Calculated properties

## 5-coordinate surface site on α-AlF3(01-12), reaction Al* + F* + iPrOH(g) → Al(OiPr)* + HF(g) at a top Al atom (originally bonded to 5 F), 1.92 nm² surface cell
rev-vdW-DF2//r2SCAN+rVV10 results
remark: not checked against measurements
reaction energy of the ligand's uptake: -0.03 eV

## hydroxylated α-Al2O3(0001) (15.3 bridging OH/nm²), surface O atom (bonded to H and Al, and to W of the adsorbate; donating 2 H bonds to O; 0.7 Å above the adsorbate-free surface's top heavy atom) beside intact adsorbed WOCl4, coverage 0.73 × 10¹⁴ cm⁻²
r2SCAN on r2SCAN+rVV10 geometries results
remark: a bond of the surface opens
Bader charge of O (ground state): -1.29 e
Bader charge of O (with the core hole, counting its charge): -0.86 e